{"compound": "BaSiP2", "space_group": "C2/c", "method": "r2SCAN+rVV10 shifted to the HSE06 gap", "n(0)": 2.86, "ε∞": 8.21, "index of refraction n for 589 nm light": 3.21, "birefringence Δn at long wavelengths": 0.026, "optical anisotropy Δn (589 nm)": 0.036, "E_onset (direct absorption, α = 1/μm) [eV]": 2.19}
{"compound": "Cs2PdCl2F4", "space_group": "I4/mmm", "method": "r2SCAN shifted to the HSE06 gap", "n(0)": 1.80, "ε∞": 3.23, "index of refraction n for 589 nm light": 1.87, "birefringence Δn at long wavelengths": 0.297, "optical anisotropy Δn (589 nm)": 0.396, "νd": 13}
{"compound": "TlZnRuCl6", "space_group": "P312", "method": "r2SCAN+rVV10 shifted to the HSE06 gap", "n(0)": 2.02, "ε∞": 4.07, "index of refraction n for 589 nm light": 2.24, "birefringence Δn at long wavelengths": 0.060, "optical anisotropy Δn (589 nm)": 0.284, "E_onset (direct absorption, α = 1/μm) [eV]": 1.89}
{"compound": "RbV3O8", "space_group": "P21/m", "method": "r2SCAN shifted to the HSE06 gap", "n(0)": 2.13, "ε∞": 4.52, "index of refraction n for 589 nm light": 2.22, "birefringence Δn at long wavelengths": 0.162, "optical anisotropy Δn (589 nm)": 0.213, "νd": 15}
{"compound": "Li4NiTiO6", "space_group": "C2", "method": "r2SCAN+U shifted to the HSE06 gap", "n(0)": 2.30, "ε∞": 5.31, "index of refraction n for 589 nm light": 2.47, "birefringence Δn at long wavelengths": 0.175, "optical anisotropy Δn (589 nm)": 0.229, "νd": 9.3}
{"compound": "K4Ni3O6", "space_group": "P1", "method": "r2SCAN+U shifted to the HSE06 gap", "n(0)": 1.94, "ε∞": 3.78, "index of refraction n for 589 nm light": 2.23, "birefringence Δn at long wavelengths": 0.495, "optical anisotropy Δn (589 nm)": 1.020, "E_onset (direct absorption, α = 1/μm) [eV]": 2.15}
{"compound": "Fr3MoF6", "space_group": "Fm-3m", "method": "r2SCAN+U shifted to the HSE06 gap", "n(0)": 1.60, "ε∞": 2.58, "index of refraction n for 589 nm light": 1.62, "νd": 56, "E_onset (direct absorption, α = 1/μm) [eV]": 5.10, "calculated absorption onset relative to the band gap [eV]": 2.03}
{"compound": "RbK2Np3S8", "space_group": "Cm", "method": "r2SCAN+rVV10 shifted to the HSE06 gap", "n(0)": 2.37, "ε∞": 5.62, "index of refraction n for 589 nm light": 2.17, "birefringence Δn at long wavelengths": 0.454, "optical anisotropy Δn (589 nm)": 0.359, "E_onset (direct absorption, α = 1/μm) [eV]": 1.44}
{"compound": "Li2ZrTeO6", "space_group": "R3", "method": "r2SCAN shifted to the HSE06 gap", "n(0)": 1.92, "ε∞": 3.69, "index of refraction n for 589 nm light": 1.95, "birefringence Δn at long wavelengths": 0.010, "optical anisotropy Δn (589 nm)": 0.013, "νd": 40}
{"compound": "Ba2PoF2", "space_group": "I4/mmm", "method": "r2SCAN+rVV10 shifted to the HSE06 gap", "n(0)": 2.17, "ε∞": 4.72, "index of refraction n for 589 nm light": 2.31, "birefringence Δn at long wavelengths": 0.112, "optical anisotropy Δn (589 nm)": 0.169, "νd": 11}
{"compound": "Sr2Ag2ZrS5", "space_group": "C2/m", "method": "r2SCAN shifted to the HSE06 gap", "n(0)": 2.61, "ε∞": 6.81, "index of refraction n for 589 nm light": 2.90, "birefringence Δn at long wavelengths": 0.221, "optical anisotropy Δn (589 nm)": 0.406, "E_onset (direct absorption, α = 1/μm) [eV]": 1.98}
{"compound": "ordered In1.75Ga0.25O3", "space_group": "C2/c", "method": "r2SCAN shifted to the HSE06 gap", "n(0)": 1.99, "ε∞": 3.94, "index of refraction n for 589 nm light": 2.04, "birefringence Δn at long wavelengths": 0.001, "optical anisotropy Δn (589 nm)": 0.002, "E_onset (direct absorption, α = 1/μm) [eV]": 3.41}
{"compound": "RbBiSnBr6", "space_group": "P312", "method": "r2SCAN+rVV10 shifted to the HSE06 gap", "n(0)": 2.04, "ε∞": 4.18, "index of refraction n for 589 nm light": 2.15, "birefringence Δn at long wavelengths": 0.019, "optical anisotropy Δn (589 nm)": 0.026, "νd": 13}
{"compound": "C12H4O2S5", "space_group": "P-1", "method": "r2SCAN+rVV10 shifted to the HSE06 gap", "n(0)": 2.15, "ε∞": 4.60, "index of refraction n for 589 nm light": 2.46, "birefringence Δn at long wavelengths": 0.842, "optical anisotropy Δn (589 nm)": 1.481, "E_onset (direct absorption, α = 1/μm) [eV]": 2.35}
{"compound": "Cs3CmSb2O6", "space_group": "P-3m1", "method": "r2SCAN shifted to the HSE06 gap", "n(0)": 1.91, "ε∞": 3.64, "index of refraction n for 589 nm light": 1.97, "birefringence Δn at long wavelengths": 0.070, "optical anisotropy Δn (589 nm)": 0.084, "νd": 21}
{"compound": "Li4PTe", "space_group": "P-1", "method": "r2SCAN shifted to the HSE06 gap", "n(0)": 2.47, "ε∞": 6.12, "index of refraction n for 589 nm light": 2.80, "birefringence Δn at long wavelengths": 0.385, "optical anisotropy Δn (589 nm)": 0.703, "E_onset (direct absorption, α = 1/μm) [eV]": 2.43}
{"compound": "Bi2PdAuO6", "space_group": "P21/c", "method": "r2SCAN shifted to the HSE06 gap", "n(0)": 3.04, "ε∞": 9.24, "index of refraction n for 589 nm light": 3.09, "birefringence Δn at long wavelengths": 0.661, "optical anisotropy Δn (589 nm)": 0.360, "E_onset (direct absorption, α = 1/μm) [eV]": 1.43}
{"compound": "BaMg5As4", "space_group": "P-3m1", "method": "r2SCAN shifted to the HSE06 gap", "n(0)": 2.93, "ε∞": 8.61, "index of refraction n for 589 nm light": 3.58, "birefringence Δn at long wavelengths": 0.122, "optical anisotropy Δn (589 nm)": 0.381, "E_onset (direct absorption, α = 1/μm) [eV]": 1.94}
{"compound": "AlH5C6OCl2", "space_group": "P-1", "method": "r2SCAN+rVV10 shifted to the HSE06 gap", "n(0)": 1.72, "ε∞": 2.94, "index of refraction n for 589 nm light": 1.75, "birefringence Δn at long wavelengths": 0.216, "optical anisotropy Δn (589 nm)": 0.242, "νd": 30}
{"compound": "C24H18CuN8O2", "space_group": "P-1", "method": "r2SCAN+rVV10 shifted to the HSE06 gap", "n(0)": 1.88, "ε∞": 3.55, "index of refraction n for 589 nm light": 1.95, "birefringence Δn at long wavelengths": 0.478, "optical anisotropy Δn (589 nm)": 0.551, "E_onset (direct absorption, α = 1/μm) [eV]": 3.26}
{"compound": "Ra2InO3Cl", "space_group": "P4/nmm", "method": "r2SCAN shifted to the HSE06 gap", "n(0)": 1.94, "ε∞": 3.77, "index of refraction n for 589 nm light": 1.99, "birefringence Δn at long wavelengths": 0.018, "optical anisotropy Δn (589 nm)": 0.023, "νd": 26}
{"compound": "Li2TcF6", "space_group": "P-31m", "method": "r2SCAN shifted to the HSE06 gap", "n(0)": 1.59, "ε∞": 2.54, "index of refraction n for 589 nm light": 1.61, "birefringence Δn at long wavelengths": 0.006, "optical anisotropy Δn (589 nm)": 0.008, "νd": 53}
{"compound": "LiCa2PuTe4", "space_group": "P2/m", "method": "r2SCAN+rVV10 shifted to the HSE06 gap", "n(0)": 2.60, "ε∞": 6.76, "index of refraction n for 589 nm light": 2.83, "birefringence Δn at long wavelengths": 0.113, "optical anisotropy Δn (589 nm)": 0.156, "E_onset (direct absorption, α = 1/μm) [eV]": 1.65}
{"compound": "C4H16Cl2N8NiS4", "space_group": "I4", "method": "r2SCAN+rVV10 shifted to the HSE06 gap", "n(0)": 1.78, "ε∞": 3.16, "index of refraction n for 589 nm light": 1.81, "birefringence Δn at long wavelengths": 0.047, "optical anisotropy Δn (589 nm)": 0.054, "νd": 30}
{"compound": "CaYAuTe3", "space_group": "Cmcm", "method": "r2SCAN+rVV10 shifted to the HSE06 gap", "n(0)": 3.12, "ε∞": 9.76, "index of refraction n for 589 nm light": 3.64, "birefringence Δn at long wavelengths": 0.051, "optical anisotropy Δn (589 nm)": 0.324, "E_onset (direct absorption, α = 1/μm) [eV]": 1.46}
{"compound": "V2Te9", "space_group": "C2/c", "method": "r2SCAN+rVV10 shifted to the HSE06 gap", "n(0)": 3.83, "ε∞": 14.7, "index of refraction n for 589 nm light": 3.91, "birefringence Δn at long wavelengths": 1.054, "optical anisotropy Δn (589 nm)": 0.327, "E_onset (direct absorption, α = 1/μm) [eV]": 0.98}
{"compound": "Na3TmBi2Se6", "space_group": "C2/m", "method": "r2SCAN+rVV10 shifted to the HSE06 gap", "n(0)": 2.86, "ε∞": 8.20, "index of refraction n for 589 nm light": 3.23, "birefringence Δn at long wavelengths": 0.247, "optical anisotropy Δn (589 nm)": 0.391, "E_onset (direct absorption, α = 1/μm) [eV]": 2.88}
{"compound": "Tb2ZrSe5", "space_group": "Pnma", "method": "r2SCAN shifted to the HSE06 gap", "n(0)": 3.04, "ε∞": 9.23, "index of refraction n for 589 nm light": 3.51, "birefringence Δn at long wavelengths": 0.073, "optical anisotropy Δn (589 nm)": 0.195, "E_onset (direct absorption, α = 1/μm) [eV]": 1.97}
{"compound": "AgPd(IO3)3", "space_group": "P-1", "method": "r2SCAN shifted to the HSE06 gap", "n(0)": 2.08, "ε∞": 4.34, "index of refraction n for 589 nm light": 2.15, "birefringence Δn at long wavelengths": 0.139, "optical anisotropy Δn (589 nm)": 0.155, "νd": 20}
{"compound": "Bi2CdHfO6", "space_group": "R3", "method": "r2SCAN shifted to the HSE06 gap with spin–orbit coupling", "n(0)": 2.31, "ε∞": 5.32, "index of refraction n for 589 nm light": 2.41, "birefringence Δn at long wavelengths": 0.078, "optical anisotropy Δn (589 nm)": 0.101, "νd": 16}
{"compound": "AsPSe4", "space_group": "C2/c", "method": "r2SCAN+rVV10 shifted to the HSE06 gap", "n(0)": 2.91, "ε∞": 8.49, "index of refraction n for 589 nm light": 3.75, "birefringence Δn at long wavelengths": 0.826, "optical anisotropy Δn (589 nm)": 1.565, "E_onset (direct absorption, α = 1/μm) [eV]": 1.82}
{"compound": "K3BiCd2O6", "space_group": "C2/m", "method": "r2SCAN shifted to the HSE06 gap", "n(0)": 1.95, "ε∞": 3.81, "index of refraction n for 589 nm light": 2.02, "birefringence Δn at long wavelengths": 0.081, "optical anisotropy Δn (589 nm)": 0.092, "E_onset (direct absorption, α = 1/μm) [eV]": 3.11}